ωB97X-D3(BJ) gives the transition state of the gas-phase ligand exchange Ni(acac)2 + Al(CH3)2Cl → Ni(acac)Cl + Al(acac)(CH3)2 (triplet path, step 2 of 2; acac: acetylacetonate) an interatomic distance R(Ni-O) for the bond cleaved during the reaction of 1.98 Å, a Mayer bond order (MBO) of the Ni–O bond cleaved during the reaction of 0.76, an interatomic distance R(Al-Cl) for the bond cleaved during the reaction of 2.51 Å, a Mayer bond order (MBO) of the Al–Cl bond cleaved during the reaction of 0.51, a Ni-Cl internuclear distance for the bond formed in going from reactants to products of 2.32 Å and a Mayer bond order of the Ni–Cl bond formed in the reaction of 0.58.